When the interface between Hf(0001) and Hf-terminated SrHfO3(101) is calculated with r²SCAN+rVV10 (remark: this method failed a lab check: a work of adhesion's change between two substrates), the work of separation is 2.03 J/m², the work of adhesion (at most twice the metal's surface energy) is 2.03 J/m² and the contact angle is 93.5 degrees.